Crystal; Space group; Method; Remark; E_onset (direct absorption, α = 1/μm) [eV]; Calculated onset energy in excess of the band gap Eg [eV]; E_onset (direct absorption, α = 10/μm) [eV]; Direct optical absorption coefficient α at λ = 589 nm [per μm]; Ideal solar conversion efficiency of a 0.5 micron thick PV cell without phonon-assisted absorption [%]
NdPS₄; I4₁/acd, tetragonal; r²SCAN shifted to the HSE06 gap; 4f levels left out; 3.34; 0.03; 4.07; 0.00; 1.9
C₂P₄O₄S₄F₄; P2/c, monoclinic; r²SCAN+rVV10 shifted to the HSE06 gap; -; 5.15; 0.19; 5.21; 0.00; 0.0
C₁₂H₉ClN₂O₄; P1̄, triclinic; r²SCAN+rVV10 shifted to the HSE06 gap; -; 3.53; 0.07; 3.68; 0.00; 1.1
C₅H₄Br₂CuN; P2₁/c, monoclinic; r²SCAN+rVV10 shifted to the HSE06 gap; -; 3.16; 0.29; 3.53; 0.00; 2.7
ordered Ba₀.₅Sr₀.₅BrF; P4mm, tetragonal; r²SCAN shifted to the HSE06 gap; -; 6.53; 0.43; 7.08; 0.00; 0.0
piemontite (Ca₂MnAl₂Si₃O₁₂(OH)); -; r²SCAN+U shifted to the HSE06 gap; -; 3.49; 0.03; 4.74; 0.00; 0.7
RbK5Cl6; C2/m; r²SCAN+rVV10 shifted to the HSE06 gap; -; 6.55; 0.01; 7.28; 0.00; 0.0
Rb₂Ti₃O₇; P2₁/m, monoclinic; r²SCAN shifted to the HSE06 gap; -; 4.79; 0.11; 4.95; 0.00; 0.0
Na₂UTiO₆; R3, rhombohedral; r²SCAN shifted to the HSE06 gap; -; 4.09; 0.05; 4.68; 0.00; 0.0
Tl3Ni2F7; Cmmm; r²SCAN+U+rVV10 shifted to the HSE06 gap; -; 4.48; 0.43; 4.81; 0.00; 0.0
Rb2PbF6; P-3m1; r²SCAN shifted to the HSE06 gap; -; 5.79; 0.14; 6.12; 0.00; 0.0
RbScCr₂O₈; P3̄m1, trigonal; r²SCAN shifted to the HSE06 gap; -; 3.93; 0.22; 4.02; 0.00; 0.1
Cs3KZn2Br8; P-3m1; r²SCAN+rVV10 shifted to the HSE06 gap; -; 5.17; 0.03; 5.97; 0.00; 0.0
C₁₃H₁₇BO₃; P1̄, triclinic; r²SCAN+rVV10 shifted to the HSE06 gap; -; 4.23; 0.02; 4.83; 0.00; 0.0
K₄TiO₄; P1̄, triclinic; r²SCAN shifted to the HSE06 gap; -; 5.52; 0.81; 6.26; 0.00; 0.0
Sr2SnS4; Pnma; r²SCAN+rVV10 shifted to the HSE06 gap; -; 3.59; 0.04; 3.94; 0.00; 0.9
LiAgMnI4; I-4; r²SCAN+U+rVV10 shifted to the HSE06 gap; -; 3.87; 0.06; 4.47; 0.00; 0.1
RbKCdH₄; Cmcm, orthorhombic; r²SCAN shifted to the HSE06 gap; -; 4.84; 0.84; 5.30; 0.00; 0.0
CrBrCl₂; C2/m, monoclinic; r²SCAN+U+rVV10 shifted to the HSE06 gap; -; 3.57; 0.26; 3.78; 0.00; 1.0
ordered Mg₀.₇₅Cd₀.₂₅CO₃; R32, rhombohedral; r²SCAN shifted to the HSE06 gap; -; 6.22; 0.43; 7.32; 0.00; 0.0
ordered In₁.₅Ga₀.₅O₃; R3̄, rhombohedral; r²SCAN shifted to the HSE06 gap; -; 3.56; 0.56; 4.21; 0.00; 1.1
LaCm₃O₄Br₄; Amm2, orthorhombic; r²SCAN+rVV10 shifted to the HSE06 gap; -; 5.47; 0.09; 5.69; 0.00; 0.0
Ge₂ON₂; Cmc2₁, orthorhombic; r²SCAN shifted to the HSE06 gap; -; 4.69; 0.26; 5.71; 0.00; 0.0
C₂₂H₁₄Cl₂O; Pc, monoclinic; r²SCAN+rVV10 shifted to the HSE06 gap; -; 3.06; 0.41; 3.32; 0.00; 3.2
NaHgCl₃; Pnma, orthorhombic; r²SCAN+rVV10 shifted to the HSE06 gap; -; 4.19; 0.29; 4.72; 0.00; 0.0
LiZn₂ReN₄; Pmn2₁, orthorhombic; r²SCAN shifted to the HSE06 gap; -; 3.37; 0.36; 3.44; 0.00; 1.6
BaCaMgSe₃; Cmcm, orthorhombic; r²SCAN+rVV10 shifted to the HSE06 gap; -; 3.34; 0.52; 4.60; 0.00; 2.6
K₂SrZn₂O₄; C2/m, monoclinic; r²SCAN shifted to the HSE06 gap; -; 3.60; 0.08; 4.60; 0.00; 0.8
Np₃O₈F₂; P1̄, triclinic; r²SCAN+rVV10 shifted to the HSE06 gap; -; 3.54; 0.18; 4.40; 0.00; 0.7
NaRaPS₄; P2₁/m, monoclinic; r²SCAN+rVV10 shifted to the HSE06 gap; -; 4.04; 0.58; 4.73; 0.00; 0.2
Ca₅PbBr₁₂; C2/m, monoclinic; r²SCAN+rVV10 shifted to the HSE06 gap; -; 4.77; 0.02; 5.37; 0.00; 0.0
K₂MgCl₄; I4/mmm, tetragonal; r²SCAN+rVV10 shifted to the HSE06 gap; -; 6.65; 0.27; 7.32; 0.00; 0.0